Crystal & Symmetry & System & Theory & Remark & Result & experiment \\
\hline
BaAg2GaSn & Imm2 & - & r2SCAN-L & - & D(E) averaged from about 0.2 eV below to about 0.2 eV above EF 0.442 states/eV per atom & - \\
CaAgGa2Ge & I4mm & - & DFT-PBEsol & - & D(E) averaged from about 0.2 eV below to about 0.2 eV above EF 0.233 states/eV per atom; isotropic shear modulus μ (Hill approximation) 23.17 GPa; VRH Young's modulus 62.19 GPa; elastic stiffness c11 78.15 GPa; elastic stiffness c12 66.29 GPa; elastic stiffness c13 42.23 GPa & - \\
hexagonal palladium silicide & - & - & DFT-HSE06 & - & D(E) averaged from about 0.2 eV below to about 0.2 eV above EF 0.162 states/eV per atom & - \\
W2NbC2Si & Amm2 & - & DFT-PBEsol & - & D(E) averaged from about 0.2 eV below to about 0.2 eV above EF 0.420 states/eV per atom; isotropic shear modulus μ (Hill approximation) 88.58 GPa; VRH Young's modulus 239.8 GPa; Drude plasma energy ħω_p averaged over directions 3.347 eV; direction-averaged resistivity scaling figure of merit (ρ0λ) 17.03 10⁻¹⁶ Ω m²; Poisson's ratio (Voigt–Reuss–Hill average) 0.354 & - \\
Ti2PtAgAl2 & P-6m2 & - & DFT-HSE06 & - & D(E) averaged from about 0.2 eV below to about 0.2 eV above EF 0.550 states/eV per atom & - \\
Zr6RhNi & Pm-3 & - & DFT (LDA) & - & D(E) averaged from about 0.2 eV below to about 0.2 eV above EF 1.167 states/eV per atom & - \\
TiIrZn2 & F-43m & - & vdW-DF & - & D(E) averaged from about 0.2 eV below to about 0.2 eV above EF 0.801 states/eV per atom; average Fermi velocity 3.124 10⁵ m/s & - \\
ErPt5 & P6/mmm & - & PBEsol+SOC & doubtful & D(E) averaged from about 0.2 eV below to about 0.2 eV above EF 1.659 states/eV per atom & - \\
NbB2 (niobium diboride) & I41/amd & - & DFT-PBEsol & - & D(E) averaged from about 0.2 eV below to about 0.2 eV above EF 0.329 states/eV per atom; Drude plasma energy ħω_p averaged over directions 8.164 eV; in-plane Drude plasma frequency 8.268 eV; bare c-axis plasma frequency ωp,c 7.952 eV; direction-averaged resistivity scaling figure of merit (ρ0λ) 6.233 10⁻¹⁶ Ω m²; bulk resistivity × MFP, basal plane 6.088 10⁻¹⁶ Ω m² & - \\
SrAuSi & Pmma & - & optPBE-vdW & doubtful & D(E) averaged from about 0.2 eV below to about 0.2 eV above EF 0.339 states/eV per atom & - \\
PdNb2Te6 & C2/m & - & rVV10 & - & D(E) averaged from about 0.2 eV below to about 0.2 eV above EF 0.306 states/eV per atom; isotropic shear modulus μ (Hill approximation) 14.98 GPa; VRH Young's modulus 39.17 GPa; Poisson's ratio (Voigt–Reuss–Hill average) 0.307 & - \\
Nb3Zn2 & I4/mmm & - & r2SCAN+SOC & - & D(E) averaged from about 0.2 eV below to about 0.2 eV above EF 0.733 states/eV per atom & - \\
AgCu2Al2 & P3m1 & - & DFT-PBEsol & - & D(E) averaged from about 0.2 eV below to about 0.2 eV above EF 0.247 states/eV per atom; isotropic shear modulus μ (Hill approximation) 53.98 GPa; VRH Young's modulus 140.5 GPa; elastic stiffness c11 188.2 GPa; elastic stiffness c12 91.87 GPa; elastic stiffness c13 68.43 GPa & - \\
Fe3Si & Fm-3m & -1.2% uniaxial strain along [110] & DFT-r2SCAN & - & D(E) averaged from about 0.2 eV below to about 0.2 eV above EF 0.728 states/eV per atom; average Fermi velocity 4.040 10⁵ m/s; spin polarisation near the Fermi level -43.73 %; maximum site-projected spin moment 2.659 μB; E(ε) − E(0) 0.128 meV/atom; axial stress under uniaxial loading (tensile positive) -0.884 GPa & unstrained Fe3Si (DO3, Fm-3m): ordered moment = 2.3 μB (for Fe, B site, neutron diffraction) \\
CaPd3B & P4mm & - & DFT-PBEsol & - & D(E) averaged from about 0.2 eV below to about 0.2 eV above EF 0.377 states/eV per atom & - \\
VWRhAg & Pmmm & - & DFT-PBEsol & - & D(E) averaged from about 0.2 eV below to about 0.2 eV above EF 0.784 states/eV per atom; average Fermi velocity 3.760 10⁵ m/s; isotropic shear modulus μ (Hill approximation) 105.8 GPa; VRH Young's modulus 277.3 GPa; Poisson's ratio (Voigt–Reuss–Hill average) 0.311; polycrystalline longitudinal sound velocity 5.479 km s⁻¹ & - \\
Ta2ZrMoP4 & P3m1 & - & DFT-r2SCAN & - & D(E) averaged from about 0.2 eV below to about 0.2 eV above EF 0.278 states/eV per atom & - \\
SrAg2GaSi & I4mm & - & AM05 & - & D(E) averaged from about 0.2 eV below to about 0.2 eV above EF 0.380 states/eV per atom & - \\
MnFeZn4 & P4/mmm & +1.6% [100] uniaxial strain, lateral dimensions fixed & DFT (LDA) & - & D(E) averaged from about 0.2 eV below to about 0.2 eV above EF 0.580 states/eV per atom; spin polarisation near the Fermi level -25.90 %; maximum site-projected spin moment 2.824 μB & - \\
NiB (nickel monoboride) & I41/amd & - & HISS & - & D(E) averaged from about 0.2 eV below to about 0.2 eV above EF 0.390 states/eV per atom & - \\
Ba2AuIn3 & Cm & - & MS0 & - & D(E) averaged from about 0.2 eV below to about 0.2 eV above EF 0.706 states/eV per atom & - \\
Ba2AuTlO4 & P4/mmm & in the Ba2AuInO4 lattice & LAK & - & D(E) averaged from about 0.2 eV below to about 0.2 eV above EF 0.022 states/eV per atom & - \\
PdSe (palladium(II) selenide) & P42/mmc & at 6 GPa & DFT-PBEsol & - & D(E) averaged from about 0.2 eV below to about 0.2 eV above EF 0.284 states/eV per atom; average Fermi velocity 2.957 10⁵ m/s; Drude plasma energy ħω_p averaged over directions 1.852 eV; in-plane Drude plasma frequency 1.611 eV; bare c-axis plasma frequency ωp,c 2.258 eV; direction-averaged resistivity scaling figure of merit (ρ0λ) 51.67 10⁻¹⁶ Ω m² & - \\
SiW & P4/nmm & - & rSCAN & - & D(E) averaged from about 0.2 eV below to about 0.2 eV above EF 0.227 states/eV per atom; average Fermi velocity 4.968 10⁵ m/s & - \\